First-principles data

HSE06 without dispersion (on r²SCAN+rVV10's structures) run on tetragonal BiOCl, scheme: MBD-FI, parts: layers finished: HSE06 exfoliation energy without dispersion correction = 0.0 meV/Å^2